| compound | symmetry | theory | remark | hole mass (harmonic mean over directions) [m_e] |
|---|---|---|---|---|
| FrAgS | Cmcm | r2SCAN+rVV10 | - | 1.068 |
| LiTl2GaF6 | P-3m1 | r2SCAN+SOC | doubtful | 1.712 |